compound & symmetry & case & functional & γ$_{surf}$ [J/m²] \\
\hline
bismuth oxytelluride (Bi$_2$O$_2$Te) & I4/mmm & (101)-oriented surface, thickness t = 7.6 Å & PBEsol & 0.49 \\
GaTa$_2$Sc$_2$As(110) slab & F222 & thickness t = 6.8 Å & MACE-MPA-0 (machine-learned potential) & 1.44 \\